Calculated properties

Q: What does r2SCAN give for a monoclinic Cu2WO4(010) slab in #13 (on: cation)?
A: The cation-site CO adsorption energy is -1.56 eV, the cation-site H2O adsorption energy is -1.18 eV and the E_ads(CO) − E_ads(H2O) on a metal or metalloid ion is -0.38 eV.

Q: What does r2SCAN+U give for a monoclinic Ca3V17O20(001) slab in #12 (on: cation)?
A: The cation-site CO adsorption energy is -1.38 eV, the cation-site H2O adsorption energy is -0.71 eV and the E_ads(CO) − E_ads(H2O) on a metal or metalloid ion is -0.67 eV.